Simulation summary

Within r2SCAN, BaAl2Sb2O7 [R32] is found to have an absolute value of eQV_zz/h at the aluminum nucleus of 2.30 MHz, a frequency of the uppermost Al NQR line of 0.690 MHz, a main component V_zz of the EFG tensor at Sb of -34.5 ×10²¹ V/m², an antimony electric field gradient (EFG) asymmetry parameter of 0.00, an absolute value of eQV_zz/h at the antimony nucleus of 453 MHz and a frequency of the uppermost Sb NQR line of 136 MHz.